Computed values

At the GGA-PBEsol level, Mg_Li in LiBC (space group P63/mmc) (1 of 18 replaced) shows a computed largest energy gap near the Fermi level of 0.746 eV and a computed occupied-unoccupied gap of 0.000 eV.

According to r²SCAN, a (1 0 0) slab of InPd2As (space group Pmn21) (thickness t = 7.1 Å) (remark: doubtful: it includes the strain energy of another functional's geometry) has a γ_surf of 1.05 J/m².